We ran DFT-HSE06 on InGaAl6As6BiSb in Cm (remark: doubtful: it includes the strain energy of another functional's geometry) and found that its energy of mixing from In2Al6As6BiSb and Ga2Al6As6BiSb in the Cm structure is -0.986 meV/atom.